DFT results

## Zr3Ge3N8 in R3
PBE results
energy of formation: -0.6 eV per atom

## PtWO4 in P2/c
PBE results
energy of formation: -1.3 eV per atom

## AlB5Sb6 in Amm2
optB88-vdW results
remark: doubtful: it relaxed to a cell whose proportions differ from the given one's by over 8%
energy of formation: 0.8 eV per atom

## Cs4K2Fe2O5 in P42/mnm
PBE+U results
energy of formation: -1.4 eV per atom